Computed values

crystal & space group & case & theory & interatomic distance of the most elongated Ta-C neighbor pair at 17.5% applied shear strain [angstrom] \\
\hline
TaC & Fm-3m & in shear on (001) along [110], other stresses relaxed & r2SCAN meta-GGA & 2.288 \\